- reaction H2O2 + Si(OH)3(SbH2) → H2O + Si(OH)3(OSbH2) in aqueous solution, undissociated molecules at 1 mol/L in pure water, no explicit solvent: PBE0-D3(BJ)/SMD//B3LYP-D4 (remark: checked against only a few measurements) ΔG at 25 °C -412.6 kJ/mol
- aqueous reaction C2H8O2Si2 (SMILES C[Si]1(C)O[SiH2]O1) + H3PO4 → Si(CH3)2(OSiH2OH)(OP(O)(OH)2), undissociated molecules at 1 mol/L in pure water, no explicit solvent: ωB97M-V/C-PCM//B3LYP-D4 (remark: checked against only a few measurements) ΔG at 25 °C -90.7 kJ/mol